A Mn-on-Ge substitution in orthorhombic MgGeN2 (space group No. 33) (1 out of 8) was studied in GGA-PBEsol, where its total magnetization of the cell equals 2.999 μ_B and its maximum spin magnetic moment on a single atom equals 2.532 μ_B.